First-principles data

When Li₄Ti₄Pt₄AlGa₃ (I4mm, #107) is calculated with hybrid DFT (HSE06), the density of states within about 0.4 eV of the Fermi level is 0.313 states/eV per atom.